First-principles data

With r2SCAN meta-GGA, we obtain for NaPbTlBr6 (P312) a mean electronic relative permittivity of 3.988 and a long-wavelength refractive index (mean over directions) of 1.997. Calculations on SrNiSO6 (No. 149) with DFT-LDA (remark: doubtful) yield a mean electronic relative permittivity of 6.312 and a long-wavelength refractive index (mean over directions) of 2.512. With DFT (PBEsol), we obtain for InHBr (No. 71) a mean electronic relative permittivity of 5.457 and a long-wavelength refractive index (mean over directions) of 2.336. With DFT-LDA, we obtain for tetragonal silver thiogallate (remark: doubtful) a mean electronic relative permittivity of 7.720 and a long-wavelength refractive index (mean over directions) of 2.779. Measurements on it find an electronic permittivity of 5.7 (chalcopyrite) and a refractive index of 2.4 (chalcopyrite, mid-infrared). With DFT (PBEsol), we obtain for Rb2NbSeBr3F2 (No. 42) a mean electronic relative permittivity of 3.481 and a long-wavelength refractive index (mean over directions) of 1.866. Calculations on Y3TaS7 (yttrium tantalum sulfide) (No. 63) with r2SCAN+D3(BJ) (remark: doubtful) yield a mean electronic relative permittivity of 8.682 and a long-wavelength refractive index (mean over directions) of 2.947. With r2SCAN+D3(BJ)-ATM, we obtain for BaPtAs2O8 (No. 12) a mean electronic relative permittivity of 3.802 and a long-wavelength refractive index (mean over directions) of 1.950. With r2SCAN meta-GGA, we obtain for Na2PbHgCl6 (sodium lead mercury chloride) (No. 146) a mean electronic relative permittivity of 3.513 and a long-wavelength refractive index (mean over directions) of 1.874. With DFT (PBEsol), we obtain for Li2Ba2ZrSe4S (No. 8) (remark: doubtful) a mean electronic relative permittivity of 7.038 and a long-wavelength refractive index (mean over directions) of 2.653. Calculations on Mg4Bi6O13 (magnesium bismuth oxide) (No. 38) with r2SCAN meta-GGA yield a mean electronic relative permittivity of 4.835 and a long-wavelength refractive index (mean over directions) of 2.199. Calculations on Li2AlCoO4 (lithium aluminum cobalt oxide) (No. 10) with N12 (remark: doubtful) yield a mean electronic relative permittivity of 4.819 and a long-wavelength refractive index (mean over directions) of 2.195. With DFT (PBEsol), we obtain for MgCd2HgS4 (I-42m) (remark: doubtful) a mean electronic relative permittivity of 6.307 and a long-wavelength refractive index (mean over directions) of 2.511.